Calculated properties

LDA predicts that BiZnTi (I4/mmm, no. 139) (+1.8% [110]/[001] shear strain) has an electronic density of states near the Fermi level (within about 0.2 eV) of 0.688 states/eV per atom. optB88-vdW gives NiAu2Zn (Fm-3m) a volume per atom of 15.2 Å^3/atom. PBEsol gives GaAl$_7$Ca$_2$O$_{14}$ (P1, no. 1) (remark: doubtful: the cell may not be fully relaxed) a static dielectric constant κ of 13.2. PBEsol gives magnesium sulfide (P4$_2$/mnm, no. 136) a lowest Γ-point phonon frequency excluding acoustic modes (imaginary reported as negative) of 41.88 1/cm.